| compound | space group | system | functional | remark | ionization potential (IP) [eV] | measured |
|---|---|---|---|---|---|---|
| In2Ga2AlP5 (11-20) | R3m, rhombohedral | 7.9 Å thick layer | PBEsol | - | 5.40 | - |
| Al5P3As2 | R3m | (11-20) surface, 5.9 Å film | PBE | - | 5.45 | - |
| In3Ga2AsSb4 (11-20) | R3m, rhombohedral | 6.8 Å thick layer | revPBE+D3(BJ) | - | 4.49 | - |
| CdHgSe2 (11-20) | P3m1, trigonal | 6.6 Å thick layer | HSE06 | - | 6.26 | - |
| GeSSe | P3m1 | sheet, 1 layer | RPBE+D3 | doubtful | 5.59 | - |
| WSSe | P-3m1, trigonal | two-dimensional crystal, 4-layer slab | vdW-DF-cx | - | 4.58 | - |
| zinc blende AlAs (110) | F-43m, cubic | 10.0 Å thick layer | HSE06 | - | 5.81 | AlAs (F-43m): ionisation energy 6 eV |
| SnGe (010) | Imm2, orthorhombic | H-passivated thin film, t = 6.6 Å | PBEsol | - | 4.48 | - |
| SnGe3 (10-10) | P-3m1, trigonal | H-passivated thin film, t = 14.4 Å | LDA | - | 3.95 | - |
| AlPO4 (001) | P2_1, monoclinic | 4.5 Å thick layer | r²SCAN | - | 8.71 | - |
| rock salt AlN (110) | - | 10.0 Å thick layer | PBEsol | - | 4.57 | AlN (P63mc): ionisation energy 9.5 eV (air-exposed epitaxial film, unchanged after sputter and anneal, synchrotron ARUPS) |
| CuPt-ordered GaAlAs2 (11-20) | R3m, rhombohedral | 16.1 Å thick layer | PBEsol | - | 5.14 | - |
| Ge2SeS | - | sheet | r²SCAN | - | 4.30 | - |
| LaCuO2 | - | film with its surfaces parallel to the (11-20) planes, about 8 Å thick, with indium in place of the outermost lanthanum | revTPSS | - | 4.99 | - |
| HfSnS4 | C2/m | sheet, 1 layer | PBE+D3(BJ) | - | 6.55 | - |
| WMoO4 | Cm | sheet, 2 layers | HSE06@PBE | - | 6.73 | - |